Simulation summary

interface of Si with Si₀.₄₆₈₇₅Ge₀.₄₀₆₂₅Sn₀.₁₂₅, pseudomorphic on Ge₀.₉₉Sn₀.₀₁(001) | HSE06 with spin–orbit coupling | conduction band lineup (Si₀.₄₆₈₇₅Ge₀.₄₀₆₂₅Sn₀.₁₂₅ measured from Si): 0.631 eV | valence band lineup (Si measured from Si₀.₄₆₈₇₅Ge₀.₄₀₆₂₅Sn₀.₁₂₅): -0.290 eV | theoretical bandgap of Si: 0.442 eV | theoretical bandgap of Si₀.₄₆₈₇₅Ge₀.₄₀₆₂₅Sn₀.₁₂₅: 0.783 eV
Zr₉O₁₀ (space group Pnma) | r2SCAN meta-GGA | heat of formation: -3.0 eV/atom
Ti₂AlN (space group P4/nmm) | r2SCAN meta-GGA | work of adhesion Wad on Mg(0001) (r2SCAN): 1.45 J m-2
Fm-3m Pt(110) on F-43m BeTe(110) | r²SCAN+rVV10 (remark: this method failed a lab check: work of separation) | ideal work of separation: 2.20 J m-2
P6₃/mmc MoS₂(0001)/C2/m AlNbO₄(001) junction | r²SCAN+rVV10 | ideal work of separation: 0.396 J m-2 | shortest film–substrate distance: 3.10 Å | interface dipole potential step ΔV: -0.129 eV
Fm3̄m RbCl(100) on a Pmc2₁ ScAlN₂(010) [wurtzite (10-10)] substrate | r²SCAN+rVV10 with HSE06 band edges | valence band lineup (RbCl measured from ScAlN₂): -3.73 eV | conduction band lineup (RbCl measured from ScAlN₂): -1.65 eV
R-3c Al2O3(0001) on P-3m1 SrMg2Sb2(0001) | r²SCAN+rVV10 | ideal work of separation: 2.23 J m-2 | shortest film–substrate distance: 2.23 Å | interface dipole potential step ΔV: -1.04 eV
I41/amd YSi2(001) on I4/mmm Pt2Si(100) | r²SCAN+rVV10 | ideal work of separation: 3.21 J m-2 | shortest film–substrate distance: 2.37 Å | contact potential difference Φ(YSi₂) − Φ(Pt₂Si): -0.824 eV
Im-3m Cr(100) on C2/m Al2O3(100) | r²SCAN+rVV10 | shortest film–substrate distance: 2.09 Å | interface dipole potential step ΔV: 1.61 eV
Pm3̄m BaZrO₃(100) on a Fm3̄m Ba₂MgWO₆(100) substrate | r²SCAN+rVV10 with HSE06 band edges | valence band lineup (BaZrO₃ measured from Ba₂MgWO₆): 0.626 eV | conduction band lineup (BaZrO₃ measured from Ba₂MgWO₆): 1.02 eV
interface of InGaAs (In content 68.75%) with In₀.₂₅Al₀.₇₅As₀.₆₈₇₅Sb₀.₃₁₂₅, pseudomorphic on InP(001) | HSE06 with spin–orbit coupling | conduction band lineup (In₀.₂₅Al₀.₇₅As₀.₆₈₇₅Sb₀.₃₁₂₅ measured from In₀.₆₈₇₅Ga₀.₃₁₂₅As): 1.04 eV | valence band lineup (In₀.₆₈₇₅Ga₀.₃₁₂₅As measured from In₀.₂₅Al₀.₇₅As₀.₆₈₇₅Sb₀.₃₁₂₅): 0.0521 eV | theoretical bandgap of In₀.₆₈₇₅Ga₀.₃₁₂₅As: 0.477 eV | theoretical bandgap of In₀.₂₅Al₀.₇₅As₀.₆₈₇₅Sb₀.₃₁₂₅: 1.57 eV
I4̄2d AgGaS₂(110)/Fd3̄m Si(110) junction | r²SCAN+rVV10 | ideal work of separation: 1.65 J m-2 | shortest film–substrate distance: 2.17 Å | interface dipole potential step ΔV: -0.191 eV
P6₃mc CdS(112̄0) on an Ama2 Sr₂SnS₄(100) substrate, fit 2 | r²SCAN+rVV10 with HSE06 band edges | valence band lineup (CdS measured from Sr₂SnS₄): 0.412 eV | conduction band lineup (CdS measured from Sr₂SnS₄): -0.983 eV
I4/mmm La2BiO2(101) on F-43m ZnS(100), fit 2 | r²SCAN+rVV10 | shortest film–substrate distance: 1.97 Å | interface dipole potential step ΔV: -3.50 eV
Fe(110) on CaWO4(001) (scheelite structure) | r²SCAN+rVV10 | equilibrium interfacial distance d0: 1.63 Å
Pnma IrGe(011)/P6₃mc AlN(112̄0) stack | r²SCAN+rVV10 with HSE06 band edges (remark: this method failed a lab check: a barrier's change between two metals on one substrate) | ΦBn: 2.89 eV | ΦBp: 2.76 eV
InAs/Al0.5Ga0.5As0.4375Sb0.5625 on InP(001) | HSE06 with spin–orbit coupling | conduction band lineup (Al₀.₅Ga₀.₅As₀.₄₃₇₅Sb₀.₅₆₂₅ measured from InAs): 1.17 eV | valence band lineup (InAs measured from Al₀.₅Ga₀.₅As₀.₄₃₇₅Sb₀.₅₆₂₅): -0.105 eV | theoretical bandgap of InAs: 0.319 eV | theoretical bandgap of Al₀.₅Ga₀.₅As₀.₄₃₇₅Sb₀.₅₆₂₅: 1.39 eV
P3̄m1 La₂O₃(0001)/P2₁/m PbTi₃O₇(001) junction | r²SCAN+rVV10 | ideal work of separation: 1.73 J m-2 | shortest film–substrate distance: 1.85 Å | interface dipole potential step ΔV: -0.924 eV
Mo(110) on MgGa2O4(001) (spinel structure) | r²SCAN+rVV10 with HSE06 band edges | ΦBn: 1.21 eV
P6₃mc InN(112̄0) on an I4₁/amd TaBO₄(100) substrate | r²SCAN+rVV10 with HSE06 band edges | valence band lineup (InN measured from TaBO₄): 2.24 eV | conduction band lineup (InN measured from TaBO₄): -2.37 eV
Fm3̄m NaBr(100) on a Pna2₁ CdP₂(100) substrate | r²SCAN+rVV10 with HSE06 band edges | valence band lineup (NaBr measured from CdP₂): -2.48 eV | conduction band lineup (NaBr measured from CdP₂): 0.736 eV
F4̄3m GaAs(111)A/R3m InSe(0001) junction, fit 2 | r²SCAN+rVV10 | ideal work of separation: 0.370 J m-2 | shortest film–substrate distance: 2.99 Å | interface dipole potential step ΔV: 0.227 eV
Sc₂Mg₂Pt (space group I4/mmm) | r2SCAN meta-GGA | average volume per atom: 21 Å3/atom
KPaN2 (space group R-3m) | r2SCAN meta-GGA | average volume per atom: 18 Å3/atom
P2₁2₁2₁ BaSiO₃(001)/F4̄3m ZnSe(100) junction | r²SCAN+rVV10 | ideal work of separation: 0.826 J m-2 | shortest film–substrate distance: 1.94 Å | interface dipole potential step ΔV: -2.17 eV
Fe₆Al₂H (space group Fm3̄m) | r2SCAN meta-GGA | crystallographic density Dx: 6.54 g/cc | ΔE vs. competing phases: 5 meV atom⁻¹ | atomization energy per atom: 4.33 eV/atom | density of states at the Fermi energy: 0.38 per eV per atom
P4₂/mnm RuO₂(110)/Cmce KO(110) stack | r²SCAN+rVV10 with HSE06 band edges (remark: this method failed a lab check: a barrier's change between two metals on one substrate) | ΦBn: 3.32 eV | ΦBp: 0.919 eV
P6/mmm TaB₂(0001)/I4̄2d ZnSiAs₂(101) junction | r²SCAN+rVV10 | shortest film–substrate distance: 2.52 Å | interface dipole potential step ΔV: 0.166 eV
P3̄m1 MgBr₂(0001) on a Fm3̄m Na₂Te(111) substrate | r²SCAN+rVV10 with HSE06 band edges | valence band lineup (MgBr₂ measured from Na₂Te): -3.56 eV | conduction band lineup (MgBr₂ measured from Na₂Te): -0.819 eV
P2/c Lu₂WO₆(001)/Fd3̄m Ca₂Nb₂O₇(110) junction | r²SCAN+rVV10 | ideal work of separation: 1.43 J m-2 | shortest film–substrate distance: 1.85 Å | interface dipole potential step ΔV: 0.331 eV
Ca(111) on SrF2(111) (fluorite structure) | r²SCAN+rVV10 with HSE06 band edges | ΦBn: 1.15 eV
zirconium monotelluride (space group I4₁md) | r²SCAN with spin-orbit coupling | r2SCAN momentum separation of the Weyl points (WPs) lying closest to EF: 0.00 Å⁻¹